First-principles data

When Rh self-interstitial diffusion along the Σ5(310)[001] symmetric tilt grain boundary of CsCl-type RhAl is calculated with DFT (PBEsol) (remark: not checked against measurements), the segregation energy referenced to the identical defect in bulk RhAl (negative values favor segregation) is -6.48 eV.